DFT results

We ran DFT-PBE on orthorhombic HfVO4 (F222) and found that its total magnetic moment per atom is 0.17 μB/atom.